According to HSE06 hybrid DFT, Rh2ZnB (Cmcm) (remark: doubtful: it includes the strain energy of another functional's geometry) has a formation energy per atom of -0.60 eV per atom.

At the r2SCAN meta-GGA level, CaMnF<sub>6</sub> (C2/m) shows a formation energy per atom of -3.29 eV per atom.

According to r2SCAN meta-GGA, SrCaZnP<sub>2</sub> (Cmc2<sub>1</sub>) has a formation energy per atom of -1.16 eV per atom.

According to MS1, IrPt<sub>2</sub>AgO<sub>6</sub> (R3) has a formation energy per atom of -0.25 eV per atom.

According to r2SCAN meta-GGA, a two-dimensional (2D) nanosheet of FeNiSe<sub>4</sub> (C2/m) (layer number N = 1) (remark: doubtful: it includes the strain energy of another functional's geometry) has a formation energy per atom of -0.24 eV per atom.

According to r²SCAN+D3(BJ)-ATM, a two-dimensional (2D) nanosheet of Zr<sub>2</sub>TaSe<sub>5</sub>Te (Cm) (layer number N = 1) (remark: doubtful: it includes the strain energy of another functional's geometry) has a formation energy per atom of -1.17 eV per atom.

At the DFT (PBEsol) level, Ga5PAs2Sb2 (Cm) shows a formation energy per atom of -0.22 eV per atom.

According to OFR2, Ir<sub>2</sub>Si (Pnma) (remark: doubtful: it includes the strain energy of another functional's geometry) has a formation energy per atom of -0.45 eV per atom.

According to r2SCAN meta-GGA, Mn<sub>4</sub>FeAl<sub>5</sub> (P4/mmm) (remark: doubtful: it includes the strain energy of another functional's geometry) has a formation energy per atom of -0.25 eV per atom.

At the rVV10 level, a sheet of Nb3ReSe8 (Cm) (1 layer) shows a formation energy per atom of -0.60 eV per atom.

According to DFT (PBEsol), BaSr3TiCoO8 (Amm2) has a formation energy per atom of -2.66 eV per atom.

At the MACE-MPA-0 (machine-learned potential) level, CdO (Fm-3m) (remark: doubtful: it includes the strain energy of another functional's geometry) shows a formation energy per atom of -1.15 eV per atom. When CdO (Fm-3m) is measured, the formation enthalpy is -258.2 kJ/mol (monteponite).

At the MS-B86bl level, Nb<sub>4</sub>B<sub>2</sub>SnS (P-6m2) (remark: doubtful: it includes the strain energy of another functional's geometry) shows a formation energy per atom of -0.68 eV per atom.

At the rev-vdW-DF2 level, LaIrRhAs<sub>2</sub> (P4/nmm) (remark: doubtful: it includes the strain energy of another functional's geometry) shows a formation energy per atom of -0.80 eV per atom.

At the r²SCAN+rVV10 level, Y<sub>2</sub>Cu<sub>2</sub>Ga (C2/c) shows a formation energy per atom of -0.44 eV per atom.

According to r²SCAN+SOC, TiTaAlN (P-6m2) (remark: doubtful: it includes the strain energy of another functional's geometry) has a formation energy per atom of -1.04 eV per atom.

At the optB86b-vdW level, W<sub>2</sub>TiSiC<sub>4</sub> (P3m1) (remark: doubtful: it includes the strain energy of another functional's geometry) shows a formation energy per atom of 0.20 eV per atom.

According to AM05, Ni<sub>8</sub>Cu (I4/mmm) (remark: doubtful: it includes the strain energy of another functional's geometry) has a formation energy per atom of 0.03 eV per atom.

At the DFT (PBEsol) level, Ba<sub>4</sub>Hf<sub>2</sub>ZrTiS<sub>12</sub> (I4mm) shows a formation energy per atom of -1.84 eV per atom.

According to DFT (PBEsol), SrSbO3 (C2/m) has a formation energy per atom of -2.15 eV per atom.

According to r2SCAN meta-GGA, Mn<sub>2</sub>Pt<sub>5</sub>Zn (Pbam) has a formation energy per atom of -0.61 eV per atom.

According to r2SCAN meta-GGA, VCr2Mn3 (P4/mmm) (remark: doubtful: a missing or small moment may come from starting with too little spin, or none) has a formation energy per atom of 0.21 eV per atom.

According to PET-OMat-S (machine-learned potential), PdAuBi<sub>4</sub> (P2<sub>1</sub>/c) has a formation energy per atom of -0.11 eV per atom.

At the DFT (PBEsol) level, HNiOCl (P6<sub>3</sub>mc) shows a formation energy per atom of -0.79 eV per atom.